Task: estimate the PBEsol result for P_S (next to 1 Cd and 3 Hg) in HgCdSTe (space group P3m1) (1 in 8) (remark: doubtful: the moment doesn't fit the electron count, so bands are partly filled on this k-mesh).
Answer: net spin moment of the cell 0.509 μB and largest spin moment on one atom 0.051 μB